SnSi4C3Ge2 [R3m] | SevenNet-0 (machine-learned potential) | shear modulus (Hill average): 42.69 GPa | Young's modulus (Hill average): 114.2 GPa | elastic constant C11: 169.5 GPa | elastic constant C12: 78.87 GPa | elastic constant C13: 88.06 GPa | elastic constant C33: 210.6 GPa
ZrSnS4, isolated sheet | DFT-HSE06 | calculated band gap: 1.12 eV
LaTi3Si4 [Pm], neutral Si vacancy (site 3 of 4), 32-atom cell | DFT (LDA) | mean outward shift of the defect site's first shell of neighbours: 0.013 Å | largest shift of a host atom: 0.147 Å
In3PAsSb [Imm2], (010) facet, 6.5 Å slab | PBEsol+D3(BJ) | electron affinity: 4.50 eV